monoclinic Ba3 Sn2 Zn4 [No. 12] was studied in DFT (r2SCAN), where its occupation n_5p per Ba atom equals 6.0, its band center ε_5p − EF of occupied Ba states equals -13.89 eV, its occupation n_3d per Zn atom equals 10, its band center ε_3d − EF of occupied Zn states equals -7.30 eV, its occupation n_5s per Sn atom equals 1.7 and its band center ε_5s − EF of occupied Sn states equals -6.98 eV.